Calculated properties

BEEF-vdW on rev-vdW-DF2 geometries run on (0001) face of bare ruthenium, ordered monolayer of the carboxylic acid C13H26O2 (R-COOH → RCOO* + ½ H2, R = dodecyl), molecular coverage 3.97 nm⁻², 1 per periodic cell (remark: this kind of calculation missed its lab check; such changes were mostly too negative) finished: work-function modification Δϕ due to the coating = -1.53 eV
ωB97M-V//ωB97X-D3(BJ) run on the gas-phase dissociation InCl2(PH3)⁺ → InCl(PH3)⁺ + Cl (remark: not checked against measurements) finished: 0 K dissociation energy = 3.44 eV
r2SCAN+rVV10 run on 4H-SiC(0001), with one OH on each top Si atom, reaction O-H* + SiMe3(NMe2) → O-SiMe3* + HNMe2 (first ligand exchange), surface supercell of 0.98 nm² (remark: not checked against measurements; on the hexagonally stacked one of this polytype's two terraces) finished: adsorption energy before reaction, E(adsorbed) − E(separated) = -0.61 eV, ΔE_rxn from the separated reactants to the separated products = -0.45 eV, reaction energy from separated reactants to adsorbed products, before desorption = -1.08 eV, energy of desorption of the gaseous product = 0.63 eV
RPBE ΔSCF on r2SCAN+rVV10 geometries run on pristine NiSi(010) in the Pnma setting with b as the smallest lattice parameter, C atom (bonded to O and Co, and to Ni of the surface) of intact adsorbed CoCp(CO)2, areal coverage of 0.89 per square nanometer (remark: not checked against measurements; the thin slab distorts; the surface is metastable, as it has a lower form; partly dissociated, with a bond stretched by over 18%; a bond of the surface opens) finished: C 1s core-level shift (CLS) referenced to gaseous CpCo(CO)₂ (C bonded to O and Co) after addition of the adsorbate-free substrate's work function = -2.28 eV
r2SCAN ΔSCF on HSE06 geometries run on non-crystalline Al2O3 layer over a non-crystalline InGa3Zn2O8 underlayer, O atom (bonded to 3 Al at 1.74 to 1.89 Å; 2.5 Å from the defect's centre; 5.1 Å into the amorphous Al2O3 from the interface) at an O vacancy (charge 0; 5.2 Å into the amorphous Al2O3 from the interface) in a stack (remark: atoms' shifts narrowly missed their lab check; one small model of the interface; includes this model's interface dipole) finished: O 1s core-level shift with respect to the mean binding energy in the interior of a-InGa3Zn2O8 without the defect = -0.53 eV
ωB97M-V//ωB97X-D3(BJ) run on gaseous AsH(NMe2), name: (dimethylamido)hydridoarsenic finished: As 4p character of the excess-electron orbital in the relaxed anion = 96 %, RMS radius of the excess-electron orbital in the relaxed anion = 1.8 Å
rev-vdW-DF2 run on AlH2Cp adsorbed on Al-terminated γ-TiAl(110) (remark: this method missed its lab check; a bond is so stretched that an adsorbate may be little more than its pieces; some starts fell apart, so it may be short-lived) finished: formation energy (against AlH2Cp(g)) = -2.26 eV, formation energy E_f with respect to solid aluminum and gaseous CH4 and H2 = 4.33 eV
r2SCAN-D4/SMD//B3LYP-D4 run on the aqueous cleavage of the Si-N bond of Si(OPO(OH)2)(OH)2-NHSiH3 (a cluster model of nitride in phosphoric acid) by HF2⁻, 3 further explicit waters, etchant at 1 mol/L, an alternative to the lowest path found, associative path (remark: this method missed its lab check; ωB97M-V's Si-N barriers are far below those from measured etch rates) finished: Gibbs free energy barrier at 25 °C (largest rise from the reactants or any preceding minimum) = 30.5 kJ/mol
r2SCAN meta-GGA run on amorphous In-Ga-Zn oxide (In:Ga:Zn = 2:1:1), O atom (bonded to 3 In and 1 Ga; 2.66 Å from the defect) at interstitial H (charge +1; as a hydroxyl; nearest metals Zn at 2.4 Å, Ga at 2.5 Å, In at 2.6 Å, In at 2.7 Å and In at 2.7 Å) (remark: such values missed their lab check; a learned potential made the glass) finished: ¹⁷O NMR quadrupolar coupling parameter C_Q = 2.42 MHz, EFG asymmetry parameter η = 0.74
r2SCAN-D4/SMD//B3LYP-D4 run on aq. reaction producing Si(OH)2(PH2)(SiH3) + H2 from H2O + SiH(OH)(PH2)(SiH3), purely implicit solvation in pure water, undissociated molecules at 1 M (remark: checked against only a few measurements) finished: free-energy change ΔG from reactants to products at 25 °C = -83.9 kJ/mol
scalar-relativistic LDA run on single gas-phase pair of neutral Al and Se atoms, lowest state found, impact parameter b = 0, vs. E_cm (remark: not checked against measurements) finished: internuclear separation at closest approach for E = 1 eV = 1.617 Å, internuclear separation at closest approach for E = 3 eV = 1.559 Å, internuclear separation at closest approach for E = 10 eV = 1.422 Å, internuclear separation at closest approach for E = 30 eV = 1.212 Å, internuclear separation at closest approach for E = 100 eV = 0.925 Å, internuclear separation at closest approach for E = 1000 eV = 0.4801 Å
r2SCAN meta-GGA run on AlN, layered hexagonal, buckling suppressed by constraint, cation-site dopants Ca (25%) and Ti (25%), fully relaxed, single Al24Ca12Ti12N48 SQS (remark: not checked against measurements) finished: cell length a = 3.511 Å, c-axis lattice constant = 4.395 Å
PBE0-D3(BJ)/SMD//B3LYP-D4 run on reaction of Si(OH)3(OGe(OH)3) with HF in water to yield Si(OH)4 and GeF(OH)3, purely implicit solvation in pure water, undissociated molecules at 1 M (remark: checked against only a few measurements; the continuum hydrates HF too weakly) finished: free-energy change ΔG from reactants to products at 25 °C = -24.8 kJ/mol
GGA-PBEsol run on perovskite CaZrO3, (001) film at +3% biaxial strain, space group Cc, pseudocubic axes a ≤ b (remark: the same calculation in r2SCAN+rVV10 missed its lab check; r2SCAN+rVV10 missed a lab check of how strain shifts anatase's soft mode) finished: ω_soft (E ∥ a) = 179 cm^-1, ω_soft (E ∥ b) = 179 cm^-1, soft TO mode frequency for E ∥ c = 246 cm^-1, relative weight of the soft mode in the phonon part of the permittivity (E ∥ a) = 0.12, soft-mode fraction of the ionic dielectric tensor component ε_ion,bb = 0.11, soft-mode dielectric strength normalised to the sum over all polar phonons (E ∥ c) = 0.32
ωB97M-V//ωB97X-D3(BJ) run on removal of one iodine atom from an isolated NbI2 molecule to leave NbI (remark: not checked against measurements; includes a large, rough spin-orbit shift) finished: BDE(0 K) = 3.37 eV
GGA-PBEsol run on Pca2₁ ZrO2 with 6.25% Y on cation sites, compensated by vacancies on 1.56% of O sites, film orientation (001), biaxial strain -3%, one Zr30Y2O63 SQS, switching path: uniform, polar ↔ spacer layer swap (remark: the same calculation in r2SCAN+rVV10 missed its lab check; real films switch at far lower fields) finished: intrinsic coercive field from max. dE/dP along the path, forward switching = 9.7 MV/cm, intrinsic coercive field from max. dE/dP along the path, backward switching = 7.7 MV/cm